Calculated properties

hexagonal trilithium phosphide [P63/mmc] ((0001)-plane biaxial strain: +1%) was studied in PBE+D3 (remark: without LO-TO splitting), where its highest Γ-point phonon frequency equals 507 cm⁻¹. Na3Hg [Fm-3m] (at 1.5 GPa) was studied in PBEsol (remark: without LO-TO splitting), where its highest Γ-point phonon frequency equals 169 cm⁻¹. Within MACE-MPA-0+D3(BJ) (machine-learned potential), GaAl6P7 [R3m] (remark: without LO-TO splitting) is found to have a highest Γ-point phonon frequency of 462 cm⁻¹. NbTaP2 [Imm2] ((010)-plane biaxial strain: +0.5%) was studied in PET-OMat-S (machine-learned potential) (remark: without LO-TO splitting), where its highest Γ-point phonon frequency equals 380 cm⁻¹. Within PBEsol, CdPbSeTe [R3m] (uniaxial strain ε = -0.8% along [0001]) (remark: without LO-TO splitting) is found to have a highest Γ-point phonon frequency of 131 cm⁻¹. InCdScO4 [Imma] was studied in MACE-MPA-0 (machine-learned potential) (remark: without LO-TO splitting), where its highest Γ-point phonon frequency equals 579 cm⁻¹. Within PET-OMat-S (machine-learned potential), Li2NiO2 [Immm] (remark: without LO-TO splitting) is found to have a highest Γ-point phonon frequency of 616 cm⁻¹. Within PBE, Al2GaIn2Sb5 [R3m] (remark: without LO-TO splitting) is found to have a highest Γ-point phonon frequency of 306 cm⁻¹. Within PBE, ZrHfN2 [P4/mmm] (remark: without LO-TO splitting) is found to have a highest Γ-point phonon frequency of 512 cm⁻¹. Within PBE, Y4As3F3 [P2/m] (remark: without LO-TO splitting) is found to have a highest Γ-point phonon frequency of 510 cm⁻¹. Within PBEsol, Ga2Al2As3Sb [Pm] (on the lattice of Ga2Al2P3Sb) (remark: without LO-TO splitting) is found to have a highest Γ-point phonon frequency of 398 cm⁻¹. Within PBEsol, La2Si2O7 (lanthanum pyrosilicate) [P21/m] ((001)-plane biaxial strain: +1%) (remark: without LO-TO splitting) is found to have a highest Γ-point phonon frequency of 992 cm⁻¹. Within PET-OMat-S (machine-learned potential), HfBa2Te4 [I4/mmm] (remark: without LO-TO splitting) is found to have a highest Γ-point phonon frequency of 172 cm⁻¹. IrFeSr3O6 [R-3c] was studied in CHGNet 0.3.0 (machine-learned potential) (remark: without LO-TO splitting), where its highest Γ-point phonon frequency equals 505 cm⁻¹. TiZrBa2O6 [P4mm] ((110)-plane biaxial strain: -1%) was studied in PET-OMAD-S (machine-learned potential) (remark: without LO-TO splitting), where its highest Γ-point phonon frequency equals 751 cm⁻¹. Within r2SCAN+rVV10, Zr2Hf3Se10 [P-3m1] (remark: without LO-TO splitting) is found to have a highest Γ-point phonon frequency of 268 cm⁻¹.